Formula	System	Theory	Remark	ΔE_rxn per atom removed (overall reaction) [eV]
α-AlF3(01-12) at its fivefold site	reaction Al* + 3 F* + 2 HI(g) → Al vacancy + AlFI2(g) + 2 HF(g) at a top Al atom (originally bonded to 5 F), 1.92 nm² cell	rev-vdW-DF2//r2SCAN+rVV10	r2SCAN+rVV10 missed its lab check on which materials etch	5.45